DFT results

Fe6GaB2 [Immm] | r2SCAN | mass per unit volume: 7.58 g cm⁻³ | decomposition energy (negative if stable): 77 meV atom⁻¹ | atomisation energy per atom: 4.93 eV/atom | total DOS at the Fermi energy: 0.47 per eV per atom
K2SiC23N(PF6)F6 [P1] | r2SCAN+rVV10 | mass per unit volume: 2.33 g cm⁻³ | atomisation energy per atom: 6.32 eV/atom
Sc3RhO6 [R-3] | r2SCAN+rVV10 | mass per unit volume: 4.81 g cm⁻³ | decomposition energy (negative if stable): 11 meV atom⁻¹ | atomisation energy per atom: 6.70 eV/atom
TaNb2C2 [R-3m], treated as non-magnetic | r2SCAN | mass per unit volume: 10.07 g cm⁻³ | atomisation energy per atom: 7.86 eV/atom | total DOS at the Fermi energy: 0.317 per eV per atom
Nb5Ge2 [P21/m], no spin | r2SCAN | mass per unit volume: 8.34 g cm⁻³ | atomisation energy per atom: 6.14 eV/atom | total DOS at the Fermi energy: 0.385 per eV per atom
ZrNbMoS5 [P3] | r2SCAN+rVV10 | mass per unit volume: 4.75 g cm⁻³ | decomposition energy (negative if stable): 61 meV atom⁻¹ | atomisation energy per atom: 5.60 eV/atom | total DOS at the Fermi energy: 0.26 per eV per atom
Cr2Si [Pnma] | r2SCAN+rVV10 | mass per unit volume: 5.57 g cm⁻³ | atomisation energy per atom: 4.22 eV/atom | total DOS at the Fermi energy: 0.50 per eV per atom
delafossite CuScO2 [R-3m] | r2SCAN | mass per unit volume: 4.59 g cm⁻³ | decomposition energy (negative if stable): 12 meV atom⁻¹ | atomisation energy per atom: 5.99 eV/atom
ScNiSi3 [Cmmm] | r2SCAN | mass per unit volume: 4.14 g cm⁻³ | decomposition energy (negative if stable): -21 meV atom⁻¹ | atomisation energy per atom: 5.17 eV/atom | total DOS at the Fermi energy: 0.24 per eV per atom [measured: ScNiSi3 (Amm2): density 4.09 g/cm³ (measured density)]
ZnGeC [P1] | r2SCAN | mass per unit volume: 5.04 g cm⁻³ | decomposition energy (negative if stable): 53 meV atom⁻¹ | atomisation energy per atom: 4.27 eV/atom | total DOS at the Fermi energy: 0.11 per eV per atom
MgScSbO5 [P2/c], treated as non-magnetic | r2SCAN+rVV10 | mass per unit volume: 4.90 g cm⁻³ | atomisation energy per atom: 5.58 eV/atom
SrAgNbO4 [Cc] | r2SCAN | mass per unit volume: 5.65 g cm⁻³ | decomposition energy (negative if stable): 59 meV atom⁻¹ | atomisation energy per atom: 5.70 eV/atom